First-principles data

Within HSE06-D3(BJ)//r2SCAN+rVV10, the etch step (*N)3Si(NH2) + HF(g) → (*N)2SiF(NH2) + *NH (HF breaking the Si-N back bond) on amorphous Si3N4 with 4.3 NH2 and 4.3 NH per nm² (at the Si that starts bonded to N at 1.72, N at 1.75, N at 1.77 and N at 1.77 Å, whose 1.77 Å bond breaks, 1.16 nm² cell) (remark: r2SCAN+rVV10 missed its lab check on barriers; a higher saddle may lie on the way; its edge-sharing tetrahedra may be unusually reactive; one patch of a glass that a learned potential made; one site of one small amorphous model; the saddle covers only a later part of the step; the surface is metastable, as it has a lower form) is found to have an activation energy from the adsorbed state of 1.99 eV and an ETS (relative to separated reactants) of 1.05 eV.